Crystal	Symmetry	Functional	Result
MgZrCu3	Cmcm	r2SCAN	interband ε2 (0.5 eV) 99; interband ε2 (0.75 eV) 69; interband ε2 (1 eV) 57; interband ε2 (1.25 eV) 40; interband ε2 (1.5 eV) 31; interband ε2 (2 eV) 19
Cu3MnV4O14	P1	r²SCAN+U	formation energy -1.9 eV per atom